Computed values

Task: estimate the HSE06-D3(BJ)//r2SCAN+rVV10 result for the reaction O-GaEt2* + O3 → O-GaEt(OOOEt)* (oxidant's insertion; following O-H* + GaEt3 → O-GaEt2* + C2H6; the grafted Ga is bonded to one O and one OH of the surface) on α-cristobalite SiO2(101) surface with a single-silanol density of 4.9 nm⁻² (surface cell area 1.63 nm²) (remark: not checked against measurements; a barrierless path may exist; a higher saddle may lie on the way; one determinant describes ozone poorly; the saddle covers only a later part of the step).
Answer: activation energy from the start of the reaction path 0.06 eV and saddle-point energy relative to the separated reactants -0.79 eV

Q: What does r2SCAN+rVV10 give for the reaction SiH3Cl(g) → SiH2Cl* + H* (dissociative adsorption; SiH2Cl goes to the Ge rest atom and H to the Ge adatom) at an adatom and the nearest rest atom (bare Ge and bare Ge) on clean Ge(111)-(2×2) adatom reconstruction (surface cell area 1.66 nm²) (remark: this method missed its lab check on barriers)?
A: The activation barrier relative to the adsorbed state is 0.67 eV, the saddle-point energy relative to the separated reactants is 0.33 eV, the activation energy for the back reaction is 0.49 eV and the ΔE‡_overall, largest rise from any state to a subsequent one is 0.67 eV.